Calculated properties

With DFT (PBEsol), we obtain for a cluster of 3 Rh atoms on the clean Ti termination of TiN(111) (lowest form found, unreacted with the surface) (remark: the same calculation in r2SCAN+rVV10 missed its lab check; includes a change of the slab's own moment; the slab's magnetism may be an artefact) an island binding energy per atom with respect to well-separated adatoms (> 0 if bound) of 0.10 eV, a single-atom removal energy, referenced to an isolated adatom on the surface of 0.21 eV, an energy per atom relative to the bulk metal of -0.51 eV and a cluster binding energy per atom with respect to atoms in vacuum (> 0 if bound) of 7.19 eV. With HSE06+D3(BJ)//r²SCAN+rVV10, we obtain for Co_4/ML-WS₂ (ML = monolayer) (lowest form found, unreacted with the surface) (remark: the same calculation in r2SCAN+rVV10 missed its lab check) an island binding energy per atom with respect to well-separated adatoms (> 0 if bound) of 0.61 eV and a cluster binding energy per atom with respect to atoms in vacuum (> 0 if bound) of 1.82 eV. Calculations on Cu_4/H:Ge(100)-(2×1), each dimer atom singly H-capped (lowest form found, unreacted with the surface) with rev-vdW-DF2 (remark: the same calculation in r2SCAN+rVV10 missed its lab check; an atom lies within the surface; may include a change of the surface itself; includes the cost of raising sunken adatoms to the surface; rests on an intact structure that is metastable against reacting with the surface; the flat form isn't level) yield an island binding energy per atom with respect to well-separated adatoms (> 0 if bound) of 0.65 eV and a single-atom removal energy, referenced to an isolated adatom on the surface of 0.90 eV. Calculations on 3-atom Au nanocluster on ML h-BN (lowest form found, unreacted with the surface) with rev-vdW-DF2 (remark: the same calculation in r2SCAN+rVV10 missed its lab check) yield an island binding energy per atom with respect to well-separated adatoms (> 0 if bound) of 1.19 eV, a single-atom removal energy, referenced to an isolated adatom on the surface of 1.01 eV, an energy per atom relative to the bulk metal of 1.80 eV and a cluster binding energy per atom with respect to atoms in vacuum (> 0 if bound) of 1.57 eV. Calculations on the α-MoO₃(010)-supported Ru_2 cluster (bare support) (lowest form found, unreacted with the surface) with HSE06+D3(BJ)//r²SCAN+rVV10 (remark: the same calculation in r2SCAN+rVV10 missed its lab check; the program warned about an electronic state) yield an island binding energy per atom with respect to well-separated adatoms (> 0 if bound) of 0.37 eV, a single-atom removal energy, referenced to an isolated adatom on the surface of 0.75 eV and a cluster binding energy per atom with respect to atoms in vacuum (> 0 if bound) of 3.59 eV. Calculations on Al_5 cluster adsorbed on Ti(0001) (lowest form found, unreacted with the surface) with DFT (PBEsol) (remark: the same calculation in r2SCAN+rVV10 missed its lab check; a larger cell may hold a lower, longer shape; the program warned about an electronic state; the slab's magnetism may be an artefact) yield an island binding energy per atom with respect to well-separated adatoms (> 0 if bound) of 0.29 eV, a single-atom removal energy, referenced to an isolated adatom on the surface of 0.48 eV, an energy per atom relative to the bulk metal of -0.40 eV, a cluster binding energy per atom with respect to atoms in vacuum (> 0 if bound) of 4.21 eV and a fragmentation energy, N → 3 + 2 atoms, both fragments adsorbed of 0.57 eV. Calculations on Sb_2 on Si(111) terminated with 1 ML CH₃, counted as one CH₃ per top Si atom (lowest form found, unreacted with the surface) with rev-vdW-DF2 (remark: the same calculation in r2SCAN+rVV10 missed its lab check) yield an island binding energy per atom with respect to well-separated adatoms (> 0 if bound) of 1.62 eV, a single-atom removal energy, referenced to an isolated adatom on the surface of 3.25 eV and a cluster binding energy per atom with respect to atoms in vacuum (> 0 if bound) of 1.78 eV. Calculations on a 6-atom Mo cluster on bare RuAl(110) (lowest form found, unreacted with the surface) with DFT (PBEsol) (remark: the same calculation in r2SCAN+rVV10 missed its lab check) yield an island binding energy per atom with respect to well-separated adatoms (> 0 if bound) of 0.39 eV, a single-atom removal energy, referenced to an isolated adatom on the surface of 0.56 eV, an energy per atom relative to the bulk metal of 1.04 eV, a cluster binding energy per atom with respect to atoms in vacuum (> 0 if bound) of 6.08 eV, a fragmentation energy, N → 4 + 2 atoms, both fragments adsorbed of 1.42 eV and a fragmentation energy, N → 3 + 3 atoms, both fragments adsorbed of 1.22 eV.